First-principles data

Crystal  Symmetry  System  Functional  Remark  Result
dissociation AlH(Me-amd)* → AlH* + Me-amd* on the Al/Ni-terminated NiAl(110) surface  -  Me-amd: N,N'-dimethylacetamidinate  RPBE//rev-vdW-DF2  this method puts whole depositions too far uphill  energy change of the surface reaction, each species adsorbed on its own 1.10 eV
reaction Ir(C2H4)2Cp(g) + 41/4 O2(g) → Ir(s) + 9 CO2(g) + 4 H2(g) + 5/2 H2O(g)  -  -  ωB97M(2) with measured sublimation enthalpies  the same calculation in ωB97M-V missed its lab check  heat of reaction at 298 K (ΔH) -43.82 eV
α-cristobalite SiO2(101) with 4.9 single silanols per nm²  -  surface O atom (bonded to Si, and to Hf of the adsorbate; 0.3 Å below the adsorbate-free surface's top heavy atom) beside the adsorbed product of the step O-H* + HfCl4 → O-HfCl3* + HCl, coverage 0.61 per nm²  HSE06 ΔSCF on r²SCAN+rVV10 geometries  its lab check passed, but had no case like this; the product may have lower forms  oxygen 1s ionisation energy referred to the adsorbate-free surface's vacuum level after calibration against a single measured line 537.28 eV; E$_{B}$(O 1s) − E$_{B}$(substrate O 1s) -0.67 eV
gas-phase reaction Sr(OEt)2 → Sr(OEt) + OEt  -  -  a collision-limit estimate on r²SCAN-D4//PBE0-D3(BJ)  not checked against measurements  log10 of an upper bound on the high-pressure rate constant in s⁻¹ at 200 °C -21.5; log10 of an upper bound on the high-pressure rate constant in s⁻¹ at 300 °C -14.5; log10 of an upper bound on the high-pressure rate constant in s⁻¹ at 400 °C -9.6
HF/a-HfO$_{2}$ (coverage 5.0 nm⁻², clean starting surface)  -  removal of one surface atom as H2O(g), cell area 1.20 nm²  rev-vdW-DF2//r²SCAN+rVV10  not checked against measurements; a rebuilt layer, which a real surface needn't reach; an upper bound; one patch of a glass that a learned potential made  E$_{removal}$ (easiest site found, any ligands from the surface) 1.46 eV
gas-phase reaction ZnH(NiPr2) → ZnH(NHiPr) + propene  -  -  CCSD(T)//PBE0-D3(BJ)  not checked against measurements  ΔH‡ (298 K), one step 261.0 kJ/mol
bare (10$\bar{1}$0) face of AlN  -  surface Al atom (bonded to 3 N, and to Cl of the adsorbate; level with the adsorbate-free surface's top heavy atom; Al-N 1.84 to 1.94 Å, Al-adsorbate Cl 2.24 Å; one of 2 alike) beside intact adsorbed TiCl4, coverage = 1.08/nm2  r²SCAN ΔSCF on r²SCAN+rVV10 geometries  its lab check passed, but had no case like this; partly dissociated, with a bond stretched by over 18%  E$_{B}$(Al 2p3/2) − E$_{B}$(substrate Al 2p3/2) 1.23 eV; initial-state contribution to the Al 2p3/2 core-level shift relative to the substrate peak 1.17 eV; Al 2p3/2 core-level shift from the substrate line (final-state part only) 0.06 eV
gas-phase adduct of GaF$_{3}$ with Si$_{2}$H$_{6}$ preceding the silylation step that forms Ga(SiH$_{3}$)F$_{2}$ and SiH$_{3}$F  -  S = 0  PW6B95-D3(BJ)//ωB97X-D3(BJ)  not checked against measurements  enthalpy at 298 K with respect to the infinitely separated reactants -40.4 kJ/mol
HfZrO4  P21  interstitial As, an ordered alloy  r²SCAN with HSE06 band edges  a lower state may be missing; such peaks were too low in GaN  emission peak energy for radiative electron capture in charge state +2 1.98 eV
the gas-phase dissociative ionization e⁻ + AlBrI → AlBr + I⁺ + 2 e⁻  -  -  r²SCAN-D4//ωB97X-D3(BJ)  not checked against measurements  thermochemical threshold at 0 K 12.32 eV
near-interface W_In after H addition in a stack of amorphous Al$_{2}$O$_{3}$ on (001)-oriented bixbyite In$_{2}$O$_{3}$  -  6.6 Å from interface 1, on the bixbyite In$_{2}$O$_{3}$ side  HSE06  one site in one model; the passivant doesn't stay bonded at the defect; this method missed its lab check  isotropic 183W hyperfine parameter at the most spin-polarized atom in charge state +2 -113.4 MHz
gaseous Hf(C5Me5)(BH4)3  -  from the crystal with space group P-1, 2 formula units per primitive cell, hypothetical packing copied from the Zr analogue  rev-vdW-DF2  -  dipole moment 5.21 D; mean bond length ⟨d(Hf–C)⟩ 2.505 Å; mean bond length ⟨d(Hf–B)⟩ 2.329 Å
the aqueous cleavage of the Si-H bond of Si(OSiH3)(SiH3)(OH)-H (a cluster model of silicon with oxygen) by HF  -  3 further explicit waters, etchant at 1 mol/L, an alternative to the lowest path found, associative path  PBE0-D3(BJ)/SMD//B3LYP-D4  this method missed its lab check  Gibbs energy of activation at 25 °C taken as the largest increase from the reactants or any preceding minimum 63.8 kJ/mol
amorphous In-Ga oxide (In:Ga = 1:5)  -  O atom (bonded to 2 In and 2 Ga at 1.90 to 2.54 Å), defect-free, quenched sample 1  r2SCAN  such values missed their lab check; a learned potential made the glass  ¹⁷O quadrupolar coupling constant C_Q 3.99 MHz; η$_{Q}$ 0.44
H$_{3}$O⁺-assisted cleavage of the Si–O bond by HF in water for the Si(OH)$_{3}$-OSi(OH)F$_{2}$ cluster model of SiO$_{2}$  -  associative mechanism, 3 additional explicit waters, preformed etchant complex at 1 mol/L  ωB97M-V/SMD//B3LYP-D4  this method missed its lab check  free energy of the pre-reaction complex with respect to the isolated reactants at 25 °C 24.2 kJ/mol; ΔG(separated reactants → TS1) for Si-F formation with 2 H transfers at 25 °C 58.8 kJ/mol; free energy of intermediate 1 (adduct) at 25 °C with respect to the separated reactants 10.1 kJ/mol; G(INT2, adduct) − G(separated reactants) at 25 °C 25.6 kJ/mol; free energy of the third transition state (Si-O bond breaking with hydrogen transfer) with respect to the isolated reactants at 25 °C 32.3 kJ/mol; free energy of the product complex with respect to the isolated reactants at 25 °C 5.0 kJ/mol
HF-aided aqueous reaction of water with the SiGe model cluster Si(GeH$_{3}$)(OH)$_{2}$-GeH$_{3}$ that breaks the Si–Ge bond  -  3 extra explicit H2O, [etchant] = 1 M, direct route, no adduct  r²SCAN-D4/SMD//B3LYP-D4  this method missed its lab check; ωB97M-V's barriers for Ge and SiGe are far above those from measured etch rates  Gibbs energy of activation at 25 °C taken as the largest increase from the reactants or any preceding minimum 73.0 kJ/mol; log10 of the per-bond transition state theory rate in s⁻¹ at 25 °C in 1 M etchant 0.0
C-type Y$_{2}$O$_{3}$  -  Cu at an interstitial site  HSE06  -  nearest-neighbour Cu–O distance, charge state +3 2.08 Å; nearest-neighbour Cu–O distance, charge state +2 2.07 Å; nearest-neighbour Cu–O distance, charge state +1 1.92 Å
gaseous In(CH2Ph)Cl2  -  name: (benzyl)dichloroindium  ωB97M-V//ωB97X-D3(BJ)  not checked against measurements  vertical ionization energy 8.71 eV; adiabatic ionisation energy 8.25 eV; vertical electron affinity (VEA) 0.44 eV; adiabatic electron affinity (AEA) 1.86 eV; E(neutral) − E(anion) at the anion's equilibrium geometry 2.86 eV
rutile TiO2 with 2 La for Ti and 1 W for Ti in 8 formula units  -  lowest arrangement found, stress-free, space group P1, the ideal rutile cell's axes a ≤ b, single domain at 0 K and fixed strain  r²SCAN+rVV10 with PBEsol's Born charges and ε∞  this method missed its lab check; the rutile cell is partly reconstructed; undoped rutile TiO2 comes out much too soft  average total (electronic + ionic) dielectric constant 27.0; ε$_{s}$ along a 29.1; static dielectric constant along b 30.4; zero-frequency relative permittivity for E ∥ c 21.4
SiO$_{2}$-covered 4H-SiC(1$\bar{1}$00)  -  Si atom (bonded to 4 C at 1.84 to 1.91 Å; 1.8 Å from the defect's centre; 1.1 Å into the 4H-SiC from the interface) at a C dangling bond (backed by three Si) (charge 0; spin moment 1 μB; 1.4 Å into the 4H-SiC from the interface) in a stack  r²SCAN ΔSCF on HSE06 geometries  atoms' shifts narrowly missed their lab check; one small model of the interface; the mean of any spin-split line; the frozen core made Si's shifts 12% too large in test molecules  Si 2p core-level shift relative to the mean binding energy inside defect-free 4H-SiC 0.06 eV
SiC adsorbed on Si-terminated C54-TiSi2(111)  -  -  RPBE//rev-vdW-DF2  the same calculation in rev-vdW-DF2 missed its lab check  formation energy taking CH$_{4}$(g), SiH$_{4}$(g) and H$_{2}$(g) as reference states 1.62 eV
removal of OH from gaseous BH(OH)$_{2}$ to leave BH(OH)  -  -  PBE0-D3(BJ)//ωB97X-D3(BJ)  not checked against measurements  ΔE$_{diss}$(0 K) 6.21 eV
*N(CH$_{3}$)$_{2}$ → *CH$_{3}$NCH$_{2}$ + *H on Al$_{3}$Ti(110) (Al-terminated)  -  -  rev-vdW-DF2  not checked against measurements  energy change of the surface reaction, each species adsorbed on its own 0.84 eV
CH$_{3}$C(CH)OH(ads) → CH$_{3}$C(CH)O(ads) + H(ads) on CoAl(110) with mixed Al/Co termination  -  -  RPBE//rev-vdW-DF2  -  transition-state energy relative to the adsorbed reactant 0.47 eV